DFT results

Al3Ag in Cmmm, orthorhombic, neutral Al vacancy (VAl) (next to 2 Ag and 10 Al), 32-atom host supercell, Ag-rich regime by GGA-PBE (remark: doubtful: it includes the strain energy of another functional's geometry) → formation energy E_f 0.54 eV
MgCd2Hg3Te6 in P3m1, neutral Cd vacancy (site 2 of 2), 36-atom cell, from the pure elements by DFT-LDA (remark: doubtful: it includes the strain energy of another functional's geometry) → formation energy E_f 2.52 eV
bismuth oxyselenide (Bi2O2Se) in I4/mmm, tetragonal, neutral Se self-interstitial (Se_i), 25-atom supercell, elemental reference states by SevenNet-l3i5 (machine-learned potential) → formation energy E_f 1.81 eV
MoW2N3 in R32, neutral W vacancy, 24-atom cell, from the pure elements by r²SCAN → formation energy E_f -2.41 eV
ordered In0.75Ga0.25P0.25Sb0.75 in Pmm2, orthorhombic, neutral Sb vacancy (VSb) (site 2 of 3), 32-atom supercell, elemental reference states by r²SCAN (remark: doubtful: it includes the strain energy of another functional's geometry) → formation energy E_f 2.43 eV
PbPd2Lu2 in P4/mbm, tetragonal, neutral Lu vacancy (VLu), 30-atom supercell, elemental reference states by r²SCAN (remark: doubtful) → formation energy E_f 3.09 eV
ordered Ta0.5Nb0.5P in Imm2, orthorhombic, neutral Nb vacancy (VNb), 36-atom supercell, elemental reference states by GGA-PBEsol (remark: doubtful: it includes the strain energy of another functional's geometry) → formation energy E_f 4.90 eV
VMoS2Se2 in P3m1, trigonal, neutral Mo on the Se site (Mo_Se) (next to 3 V), 24-atom supercell, elemental reference states by DFT-LDA (remark: doubtful: it includes the strain energy of another functional's geometry) → formation energy E_f 3.04 eV
ordered MoSSe0.5Te0.5 in P3m1, trigonal, neutral Se on the S site (SeS) (site 1 of 2), -3% biaxial (0001) strain, 24-atom supercell, elemental reference states by DFT-LDA (remark: doubtful: it includes the strain energy of another functional's geometry) → formation energy E_f 0.60 eV
Sc5InN6 in Cmmm, neutral Sc vacancy (site 1 of 3), 24-atom cell, from the pure elements by GGA-PBEsol → formation energy E_f 9.34 eV
wurtzite boron nitride, neutral N vacancy (VN), 48-atom host supercell, N-rich regime by r²SCAN → formation energy E_f 8.19 eV
ordered Cd0.5Zn0.5Te in R3m, rhombohedral, neutral Cd on the Te site (CdTe) (next to 3 Cd and 1 Zn), 28-atom supercell, elemental reference states by PBE+D3(BJ) (remark: doubtful: it includes the strain energy of another functional's geometry) → formation energy E_f 3.06 eV
Si2CGe in P3m1, trigonal, neutral Si vacancy (VSi) (site 3 of 6), 36-atom supercell, elemental reference states by PET-OMAD-S (machine-learned potential) → formation energy E_f -0.80 eV
Ge3Si2C3 in P3m1, trigonal, neutral interstitial O atom (O_i), 32-atom supercell, elemental reference states by MACE-MPA-0 (machine-learned potential) → formation energy E_f -2.30 eV
Ti2MnCo in Fm-3m, neutral Ti-on-Mn antisite, 32-atom cell, from the pure elements by GGA-PBEsol → formation energy E_f 1.57 eV
PtMnSb in F-43m, cubic, neutral Mn vacancy (VMn), 24-atom supercell, elemental reference states by PET-OMat-S (machine-learned potential) → formation energy E_f 0.85 eV
ordered W0.5Mo0.5Se2 in P-6m2, hexagonal, neutral Se on the W site (SeW), 24-atom supercell, elemental reference states by rev-vdW-DF2 (remark: doubtful: it includes the strain energy of another functional's geometry) → formation energy E_f 4.90 eV
ordered Hf0.5Zr0.5O2 in Pc, monoclinic, neutral O vacancy (VO) (site 2 of 4), 24-atom supercell, elemental reference states by GGA-PBE → formation energy E_f 6.30 eV
cubic barium zirconate in Pm-3m, cubic, neutral Zr on the Ba site (ZrBa), 40-atom supercell, elemental reference states by PET-OMat-S+D3(BJ) (machine-learned potential) → formation energy E_f 3.39 eV
NiPtCoFe in P4/mmm, tetragonal, neutral Co vacancy (VCo), 32-atom supercell, elemental reference states by GGA-PBE → formation energy E_f 1.80 eV
Al4TaNb3O16 in Immm, neutral Al vacancy (site 2 of 2), 24-atom cell, from the pure elements by GGA-PBEsol → formation energy E_f 12.26 eV
MgZnO2 in R-3m, neutral O interstitial, under -1.6% of biaxial strain in the (0001) plane ({111} on the underlying cubic axes), 28-atom cell, from the pure elements by DFT-LDA → formation energy E_f 1.89 eV
Al2Ga4As5N in Pm, monoclinic, neutral As vacancy (VAs) (site 2 of 5), 24-atom supercell, elemental reference states by DFT-LDA (remark: doubtful: it includes the strain energy of another functional's geometry) → formation energy E_f 2.97 eV
Be2Si2As3P in Pm, neutral As vacancy (site 2 of 3), 32-atom cell, from the pure elements by MACE-MPA-0 (machine-learned potential) → formation energy E_f 1.95 eV